Calculated properties

Experimentally, HfO2 (phase not stated) has a formation enthalpy of -271.1 kcal/mol (298 K). According to revPBE, rutile HfO2 (P42/mnm) has a formation energy of -3.28 eV/atom. At the DFT-PBEsol level, ScPO4 (I-4) (on the lattice of AlPO4) shows a mean distance to the nearest neighbour of 1.610 Å and a mean distance from the Sc site to its 4 nearest neighbours of 1.957 Å.